First-principles data

We ran optB88-vdW//rev-vdW-DF2 on the reaction RuF2* + H* → RuF* + HF* on Ru(0001) (remark: the same calculation in rev-vdW-DF2 missed its lab check; a lower path, on which other bonds change too, may exist) and found that its activation energy relative to the separately adsorbed reactants is 1.15 eV. We ran RPBE//rev-vdW-DF2 on the reaction Al(CH3)2* + MoOCl3* → Al(CH3)2Cl* + MoOCl2* on Mo(110) (remark: further bonds break past the saddle) and found that its activation energy relative to the separately adsorbed reactants is 0.18 eV.